amorphous InGaZnO4 (cooled at 270 K/ps), O atom (bonded to 1 In, 1 Ga and 1 Zn; 3.83 Å from the defect) at an O vacancy holding one H (charge -1; as H on metal; the missing O was bonded to 2 In, 1 Ga and 1 Zn; nearest metals Zn at 1.8 Å, In at 1.8 Å, Ga at 1.9 Å, In at 2.7 Å and Ga at 3.3 Å); r²SCAN (remark: such values missed their lab check; a learned potential made the glass; it may ionize in a larger cell; metals trap two of the electrons, and in HSE06 such forms are almost never as stable as charge +1; includes a lasting rearrangement of the glass); quadrupole coupling C_Q of ¹⁷O -3.37 MHz; field-gradient asymmetry η 0.69